[HSE06 hybrid DFT] zircon-type hafnium silicate, silicon–silicon complex (SiHf–SiHf), charge +3, spin 3/2, about C1 symmetry, nucleus: O with 1 Si at 1.68 Å and 1 Hf at 2.18 Å, 2.82 Å from the atom with the most spin: smallest-magnitude principal value of the ¹⁷O hyperfine tensor = 23.6 MHz, intermediate-magnitude principal value of the ¹⁷O hyperfine tensor = 24.2 MHz, oxygen-17 hyperfine interaction tensor eigenvalue farthest from zero = -101 MHz, core-polarisation term of the isotropic ¹⁷O HFCC = 35.1 MHz
[r2SCAN+rVV10] a shorted capacitor of wurtzite Al0.86B0.14N (0001) between Pt(111) electrodes, 8 cation planes thick, ordered alloy with zigzag chains of the rarer cation, fcc Pt strained to fit the film, abrupt single-domain model, at the interface that the polarization points toward (remark: not checked against measurements; an electrode reconstructed): surface density of contacts between the film's Al and the electrode's Pt = 21.5 per nm², minimum distance between Al in the film and Pt in the electrode = 2.46 Å, average length of interfacial contacts between Al atoms of the film and Pt atoms of the electrode = 2.68 Å
[HSE06 (partly with r2SCAN force constants) + T-matrix and Boltzmann transport] wurtzite GaN (P63mc), Ce on Ga's site, charge +1, no free-carrier scattering, 1e20 defects/cm³ (remark: the same calculation in r2SCAN missed its lab check on dopants that give free carriers): mean phonon-defect scattering rate at 1 THz (mass perturbation only) = 0.048 ns⁻¹, mean phonon-defect scattering rate at 1.5 THz (mass perturbation only) = 0.28 ns⁻¹, mean phonon-defect scattering rate at 2 THz (mass perturbation only) = 1.1 ns⁻¹, mean phonon-defect scattering rate at 3 THz (mass perturbation only) = 13 ns⁻¹, mean phonon-defect scattering rate at 4 THz (mass perturbation only) = 77 ns⁻¹, mean phonon-defect scattering rate at 6 THz (mass perturbation only) = 28 ns⁻¹
[rev-vdW-DF2] BN (P63/mmc), layered hexagonal structure, in tension along [10-10], other stresses relaxed: true tensile stress at 1% strain = 8.20 GPa, true tensile stress at 2.5% strain = 19.9 GPa, true tensile stress at 5% strain = 38.0 GPa, true tensile stress at 7.5% strain = 53.8 GPa, true tensile stress at 10% strain = 67.3 GPa, true tensile stress at 12.5% strain = 77.4 GPa
[r2SCAN+rVV10//rev-vdW-DF2] the reaction MoCl4* → MoCl3* + Cl* on Mo(110) precovered with 14.3 Al per nm², 1.12 nm² cell (remark: the same calculation in rev-vdW-DF2 missed its lab check on clean surfaces' barriers; further bonds break past the saddle): transition-state energy relative to the gas-phase reactant = -3.21 eV, transition-state destabilization relative to the clean surface, both energies referenced to the gas (positive = less stable) = 2.52 eV
[HSE06 hybrid DFT] interstitial Si near the interface of SiO2 on Si(001) (model 3), 1.0 Å deep in the amorphous SiO2 measured from interface #1, number of bonds: 3 to O for charge +2 e, 1 to H and 3 to Si for charge 0 e (remark: one site in one model; one charge is only metastable; includes a wider rearrangement of the stack; the defect moves or rebonds away from this site; this method missed its lab check; includes rebonding): vertical trap level E_T − E_V(Si) for charge +1 → 0 = 0.89 eV, ionic relaxation energy in charge state 0 after a vertical transition from charge state +1 = 2.15 eV, offset ΔQ of the potential energy minima in the configuration coordinate diagram, +1/0 = 15.4 amu^½ Å
[r2SCAN meta-GGA] monoclinic gallium oxide, calcium–vacancy complex (CaGa–VO), defect charge +1, on the Ga site with 4 O neighbours at 1.84–1.87 Å, the O site with 3 Ga neighbours at 1.84–1.94 Å and the Ga site with 6 O neighbours at 1.94–2.07 Å (remark: such values missed their lab check): initial-state O 1s core-level shift ΔE_B with respect to the perfect crystal for the atom at 3.5 Å from the defect centre = 0.21 eV, initial-state O 1s core-level shift ΔE_B with respect to the perfect crystal for the atom at 3.7 Å from the defect centre = -0.17 eV, initial-state O 1s core-level binding-energy shift relative to the perfect crystal (single atom 3.8 Å from the defect center, lower value of the 2 inequivalent sites at that distance) = 0.42 eV, O 1s BE shift vs. defect-free bulk in the initial-state approximation (single atom 3.8 Å from the defect centre, higher-valued of 2 environments at this distance) = 0.55 eV, initial-state O 1s core-level shift ΔE_B with respect to the perfect crystal for the atom at 3.9 Å from the defect centre = 0.93 eV, initial-state O 1s core-level shift ΔE_B with respect to the perfect crystal for the atom at 4.2 Å from the defect centre = 0.72 eV
[r2SCAN-D4//ωB97X-D3(BJ)] gas-phase dissociative electron attachment e⁻ + PdF(acac) → Pd(acac) + F⁻, acac: acetylacetonato (remark: not checked against measurements): reaction threshold energy from thermochemistry at 0 K = 0.54 eV
[DFT-LDA] planar-constrained hexagonal h-GaN with 4.17% of the cations replaced by Li and 4.17% by Nb, fully relaxed Ga44Li2Nb2N48 supercell, one special quasi-random structure (remark: not checked against measurements): E − E_wz = 375.1 meV per formula unit
[DD-PBE0 on HSE06 geometries] ordered Hf0.5Zr0.5O2 (No. 7), rhodium atom occupying a hafnium lattice site (RhHf), polar orthorhombic phase, Hf and Zr in alternate (001) planes, charge 0, spin 1/2, about C1 symmetry, nucleus: Rh with 6 O at 1.94 to 2.09 Å, part of the defect and with the most spin (remark: transition-metal guests' couplings missed their lab check; the orbital term is left out, and may be large): Fermi contact hyperfine coupling of ¹⁰³Rh = 41.0 MHz, anisotropic ¹⁰³Rh hyperfine constant b (A∥ = a + 2b) = 23.2 MHz
[RPBE on r2SCAN geometries] initially bare monoclinic HfO2(-111), then modified (O replaced by 2 Cl: 0.8 per nm²), recoil ejection of Hf from the surface, kick along the outward normal to the Hf atom, which has 5 Hf-O and 2 Hf-Cl bonds to the surface and lies 1.77 Å below the highest atom, 1.31 nm² cell at 0 K (remark: not checked against measurements): energy required to fully detach neutral Hf without re-optimisation of any atomic positions = 22.16 eV
[HSE06-D3//r2SCAN+rVV10] MeOH adsorbed on Si(111), with one F on each top Si atom, coverage 0.87 × 10¹⁴ cm⁻², molecular state (remark: not checked against measurements; an idealized termination): E_ads (negative for stable adsorption) = -0.27 eV
[PBE0-D3(BJ)/SMD//B3LYP-D4] aqueous Si-Ge scission with HF as the etching species (SiH2(GeH3)-GeH3 cluster for SiGe), etchant at 1 mol/L, no additional explicit waters, direct adduct-free path (remark: this method missed its lab check): Gibbs free energy of the reactant complex relative to the separated reactants at 25 °C = 19.1 kJ/mol, activation free energy with respect to the isolated reactants at 25 °C (Si–Ge scission with Si–F formation and H transfer) = 186.6 kJ/mol, G(product complex) − G(separated reactants) at 25 °C = -53.7 kJ/mol
[rev-vdW-DF2 on r2SCAN+rVV10 geometries] glassy La2Hf2O7, reaction Hf-O + H2O → Hf-OH + H-O of one molecule with one Hf-O bond, min. found across such bonds (remark: the same calculation in r2SCAN+rVV10 missed its lab check on reaction energies; a learned potential made the glass; the search is unsure in glasses with a metal; may be too high, as the bonds picked for it gave no value; the attacked bond doesn't fully break; the energy may include a settling of the glass): reaction energy relative to the gas-phase molecule and the pristine glass (negative = exothermic) = -0.39 eV
[PBEsol on r2SCAN geometries] divanadium nitride (No. 162), beryllium diffusing by the vacancy mechanism, V-site substitutional–vacancy pair, vacancy also on the V site (remark: the same calculation in r2SCAN missed its lab check; a structure wasn't relaxed in its final electronic state): activation energy for diffusion with a frozen-in vacancy concentration = 2.20 eV
[harmonic transition-state theory on optB88-vdW//rev-vdW-DF2] dissociation of adsorbed Al(N(CH3)2)2Cl into adsorbed Al(N(CH3)2)Cl and N(CH3)2 on Al/Ru-terminated RuAl(110) (remark: the same calculation in rev-vdW-DF2 missed its lab check on barriers): base-10 logarithm of the forward reaction rate constant in s⁻¹ at 200 °C = 6.0, base-10 logarithm of the forward reaction rate constant in s⁻¹ at 300 °C = 7.2, base-10 logarithm of the forward reaction rate constant in s⁻¹ at 400 °C = 8.0, lg(k_rev/s⁻¹) at 300 °C, site-normalised, unit coverages = 9.9, log10 of the reactive sticking coefficient at 300 °C = 0.0
[ωB97X-D3(BJ)] gaseous Mo(CH2CHCH2)3(C2H5): dipole moment = 1.26 D
[r2SCAN+rVV10] Mg3CdTe4 (P-43m), interstitial Si, an ordered alloy (remark: the guest may have taken a host atom's site): net atomic charge of Si from Bader analysis, defect charge state +4 = 0.88 e
[r2SCAN+rVV10] F-adsorbed Nb(110) (θ = 3.3 F/nm², initially adsorbate-free surface), cell area 0.92 nm² (remark: this method missed its lab check on level shifts): work function = 4.47 eV, work function change upon surface modification = -0.22 eV
[PBE0-D3(BJ)//ωB97X-D3(BJ)] the gas-phase protolysis NbF3I2 + HI → NbF2I3 + HF (remark: the same calculation in ωB97M-V missed its lab check on activation energies): enthalpy barrier at 298 K with respect to the free reactants on the singlet potential energy surface = 27.3 kJ/mol
[r2SCAN ΔSCF on r2SCAN+rVV10 geometries] clean TiN(100), Ti atom (bonded to 4 Br, and to N of the surface) of intact adsorbed TiBr4, surface concentration Γ = 0.86 nm⁻² (remark: not checked against measurements; less sure for a transition metal in a compound): XPS chemical shift of Ti 2p3/2 vs. Ti bonded to 4 Br in TiBr4(g) (adsorbate-free surface work function added) = -6.71 eV, titanium 2p3/2 chemical shift (initial-state part, relative to titanium bonded to 4 Br in TiBr4 vapour, after adding the work function of the surface without adsorbates) = -3.22 eV, final-state (FS) term of the Ti 2p3/2 CLS (ref. Ti bound to 4 Br in TiBr4 gas, adsorbate-free surface WF added) = -3.49 eV
[PBEsol on rescaled r2SCAN geometries] titanium disilicide (No. 63), interstitial sulfur atom (S_i), competing low-energy geometry with off-lattice host Si, S coordination: 2 Si + 3 Ti, d(S–nearest ideal Si site) = 1.13 Å (remark: not checked against measurements): E − E_ref (no ZPE, ref. = most stable site in r2SCAN, with S adjacent to 3 Si + 2 Ti) = -0.06 eV
[ωB97M-V/SMD//B3LYP-D4] aqueous-phase reaction of Ga(OH)2(NHGaF2(H2O))(H2O) with H2O to give Ga(OH)2(NH2)(H2O) and GaF2(OH)(H2O), non-ionized species at 1 mol·L⁻¹ in pure water, solvent not modeled explicitly (remark: checked against only a few measurements): change in Gibbs energy on reaction at 25 °C = -3.0 kJ/mol, ΔE_rxn (electronic) = 23.9 kJ/mol
[rev-vdW-DF2] H adsorbed as a single atom on NiSi(111) with Ni/Si termination and 7.8 Ni per nm² preadsorbed, A = 1.16 nm²: shortest H–Ni bond length between adsorbate and surface = 1.64 Å